First-principles data

Formula & Space group & Case & Method & Remark & Result \\
\hline
wurtzite AlN & P63mc & Na on Al's site, charge +1, spin 3/2, about C3v symmetry, nucleus: Al with 4 N at 1.87 to 1.91 Å, 1.91 Å from the atom with the most spin, mean of 3 alike & HSE06 & the isotropic part lacks core polarization & smallest-magnitude principal value of the ²⁷Al hyperfine tensor -7.06 MHz; intermediate-magnitude principal component of A(²⁷Al) -8.24 MHz; ²⁷Al principal hyperfine constant Aii (largest in magnitude) -8.29 MHz \\
monoclinic hafnium(IV) oxide & - & H_i–Ti_Hf, net spin 0 μB at charge +1 and 1 μB at charge 0, in a metastable form at charge +1 & DD-r²SCAN + one-dimensional multiphonon theory with HSE06 coupling & other routes probably dominate; such values missed their lab check badly, and real capture can be far faster & electron trapping cross-section at 300 K, direct multiphonon mechanism, trap charge +1 before capture 3.8e-20 cm² \\
Cu (copper) & Fm-3m & cleavage through a sheet of interstitial N in the (100) plane, 3.92 N per nm² or 1 per 4 primitive cells of the plane, neutral cell, cut between atomic planes 1.79 Å apart & RPBE on rescaled r²SCAN geometries & not checked against measurements & W_sep(with N) − W_sep(pure) per N atom for rigid cleavage -1.26 eV; maximum traction under rigid separation (estimated at the r2SCAN peak-traction opening) 14.5 GPa; relative change in peak traction compared with the pure crystal, estimated at the r2SCAN peak opening -20.6 % \\
interstitial Zn atom in the vicinity of the a-HfO2/a-In3GaZn2O8 interface & - & 3.9 Å into the amorphous HfO2 from interface 2, bonded to 5 O at charge +2, Fermi level at the VBM of amorphous In3GaZn2O8, against hcp Zn & HISS & one site in one model; a hybrid's energy for a metal is a doubtful reference; not checked against measurements & formation energy of the +2 charge state -6.63 eV \\
H adsorbed on the Al/Co-terminated CoAl(110) surface with 17.6 preadsorbed Co atoms per nm² & - & 0.91 nm² cell & rev-vdW-DF2 & - & Bader charge on the adsorbate (net) -0.31 e; change in surface work function after adsorption 0.00 eV; upper end of the adsorbate's harmonic vibrational spectrum 1067 cm⁻¹ \\
α-gallium mononitride & - & Cd_Ga–Cd_Ga, net spin 3 μB at charge +1 and 2 μB at charge 0 & HSE06 & the spin is unsure & mass-weighted displacement ΔQ between charge states +1 and 0 1.27 amu^½ Å; largest shift in atomic position between the relaxed +1 and 0 charge states 0.06 Å \\
diamond cubic Si & Fd-3m & Sb on Si's site next to Te on Si's site, in its lowest form at each charge & HSE06 & the pair may not be bound & trap level Et − Ev (1+/2+) 0.24 eV; pressure derivative of the (+2/+1) level position above the valence-band maximum -11 meV/GPa; pressure coefficient of the depth of the (+2/+1) charge transition level below the conduction band edge -7 meV/GPa \\
amorphous InGaZnO4 of low density (5.24 g/cm³) & - & In atom (neighbours O at 2.13, 2.15, 2.16 and 2.32 Å; H at 1.75 Å; nearest metal Ga at 3.00 Å; 1.75 Å from the defect) at an O vacancy holding one H (charge -1; as H on metal; the missing O was bonded to 1 In, 1 Ga and 1 Zn; nearest metals Ga at 1.5 Å, Zn at 1.7 Å, In at 2.3 Å, Zn at 3.0 Å and Zn at 3.3 Å) & LAK on r²SCAN geometries & such values missed their lab check, which had only other elements; a learned potential made the glass; it may ionize in a larger cell; metals trap two of the electrons, and in HSE06 such forms are almost never as stable as charge +1 & C_Q(¹¹⁵In) -209 MHz; asymmetry parameter of the nuclear quadrupole interaction 0.41 \\
H interstitial near where Al2SiO5 meets the (0001) face of GaN & - & 1.8 Å into the GaN from interface 1, the Ga face, (0001), of GaN against Al2SiO5, bonded to 1 N at charge +1, bonded to 1 Ga at charge -1 & HSE06 & one site in one model; its depth differs with its charge; this method missed its lab check & thermodynamic charge transition level ε(+1/-1) referenced to the GaN valence band maximum 2.69 eV; CTL (+1/-1) depth below the GaN CBM 0.52 eV; (+1/-1) charge transition level above the a-Al2SiO5 VBM 3.48 eV; conduction band minimum of amorphous Al2SiO5 minus the (+1/-1) charge transition level 2.24 eV \\
rutile titanium(IV) oxide & P42/mnm & point defect Ta_Ti, charge 0, spin 1/2, about C2v symmetry, nucleus: Ti with 6 O at 1.86 to 2.03 Å, 2.86 Å from the atom with the most spin, the higher in isotropic coupling's size of 2 such & HSE06 & hardly checked against measurements for such a metal; the defect's images may have set the spin's place; much of the isotropic part may be the PAW potential's error; the orbital term is left out, and may be large & principal value of A(⁴⁷Ti) with the smallest magnitude -0.67 MHz; intermediate-magnitude principal value of the ⁴⁷Ti hyperfine tensor 1.64 MHz; principal value of A(⁴⁷Ti) with the largest magnitude 3.16 MHz; core contribution to A_iso(⁴⁷Ti) 4.38 MHz \\
cubic strontium titanium trioxide & Pm-3m & point defect Cd_Ti & r²SCAN & this charge state isn't settled & shortest Cd–O bond length, q = +1 2.06 Å; off-center displacement of Cd (charge state +1) 0.13 Å \\
amorphous Ga-Zn oxide (Ga:Zn = 2:1) & - & O atom (bonded to 2 Ga and 1 Zn; 3.82 Å from the defect) at interstitial H (charge +1; as a hydroxyl; nearest metals Ga at 2.4 Å, Zn at 2.5 Å, Zn at 2.6 Å, Ga at 2.7 Å and Ga at 3.0 Å) & LAK on r²SCAN geometries & such values missed their lab check; a learned potential made the glass; includes a lasting rearrangement of the glass & ¹⁷O QCC (C_Q) 4.51 MHz \\